First-principles data

When the (100) surface of Pd3Au3Cu2 (space group Immm) (9.8 Å film) is calculated with PET-MAD-S 1.6 (machine-learned potential), the E_surf is 1.51 J/m^2.